CoAlGe (P4/nmm) by PET-OMat-S (machine-learned potential) => bulk modulus 120 GPa